DFT results

When Al2SbBi [I-42d, tetragonal] is calculated with PBEsol (remark: doubtful), the average lattice thermal conductivity at 300 K is 12.92 W/(m·K), the lattice contribution to the thermal conductivity normal to the c axis at 300 K is 13.10 W/(m·K), the lattice thermal conductivity in the c direction at 300 K is 12.55 W/(m·K) and the directionally averaged lattice thermal conductivity at 300 K without isotope scattering is 12.96 W/(m·K).
When BaSr3O4 [Pm-3m, cubic] (at a pressure of 8 GPa) is calculated with PBEsol (remark: doubtful: two programs disagree under PBEsol), the average lattice thermal conductivity at 300 K is 6.949 W/(m·K) and the directionally averaged lattice thermal conductivity at 300 K without isotope scattering is 6.968 W/(m·K).
When Mg3ZnO4 [P-6m2, hexagonal] (at a pressure of 1.5 GPa) is calculated with r2SCAN, the average lattice thermal conductivity at 300 K is 35.37 W/(m·K), the lattice contribution to the thermal conductivity normal to the c axis at 300 K is 31.85 W/(m·K), the lattice thermal conductivity in the c direction at 300 K is 42.42 W/(m·K) and the directionally averaged lattice thermal conductivity at 300 K without isotope scattering is 36.94 W/(m·K).
We ran PET-MAD-S 1.6 (machine-learned potential) on Mg3CdTe4 [P-43m, cubic] and found that its average lattice thermal conductivity at 300 K is 7.283 W/(m·K) and its directionally averaged lattice thermal conductivity at 300 K without isotope scattering is 7.496 W/(m·K).